Calculated properties

crystal & symmetry & functional & result \\
\hline
YV8Fe4 & Fmmm & PBE & average volume per atom 13.8 Å³/atom \\
OsRuAs$_4$ & P2/m & PBEsol & calculated band gap 0.42 eV \\
CdSiAs$_2$ & P3m1 & PET-MAD-S 1.6 (machine-learned potential) & single-crystal elastic constant C44 22.11 GPa; Poisson's ratio from the Hill-averaged bulk and shear moduli 0.328; longitudinal sound velocity v$_l$ (polycrystalline) 4.281 km s⁻¹; polycrystalline transverse sound velocity 2.167 km s⁻¹; θ$_D$ from elastic constants 247.6 K \\
NiIn3 & Pm-3m & PBEsol & formation enthalpy 0.19 eV per atom \\